First-principles data

compound, symmetry, case, theory, result
Ba2SrFe2O6, I4/mmm, interstitial O, r2SCAN+U, relaxation volume of one O interstitial 1.8 Å^3; M_tot(host cell + one O atom) − M_tot(host cell) 0.90 Bohr magnetons; magnitude of the volume change on inserting one O atom 1.8 Å^3
monoclinic Nb11WB12, "Pm, no. 6", interstitial oxygen, r²SCAN, relaxation volume of one O interstitial 9.5 Å^3
Ruddlesden-Popper Sr3Fe2O6, "I4/mmm, no. 139", oxygen self-interstitial, r2SCAN+U, relaxation volume of one O interstitial 1.2 Å^3; M_tot(host cell + one O atom) − M_tot(host cell) 0.91 Bohr magnetons